First-principles data

| Compound | Space group | System | Functional | Remark | Result |
|---|---|---|---|---|---|
| wurtzite AlN | P63mc | O on N's site next to a vacancy of Al, charge +1, spin 3/2, about Cs symmetry | DD-PBE0 on HSE06 geometries | a state with opposed spins is lower; the ground state is unsure | spin population summed over all Al atoms 0.03 electrons; spin population summed over all N atoms 2.95 electrons; spin population summed over all O atoms 0.01 electrons |
| alpha-Al$_{2}$O$_{3}$ | R$\bar{3}$c | O self-interstitial, spin-1/2 center with charge -1 and roughly C2 symmetry | DFT-HSE06 | this charge is never the stable one | spin population summed over all Al atoms -0.02 electrons; spin population summed over all O atoms 1.02 electrons |
| diamond cubic Si | Fd-3m | Al on Si's site next to Ga on Si's site, charge -1, spin 1/2, about C3v symmetry | DD-PBE0 on HSE06 geometries | - | spin population summed over all Al atoms 0.23 electrons; spin population summed over all Ga atoms 0.25 electrons; spin population summed over all Si atoms 0.52 electrons |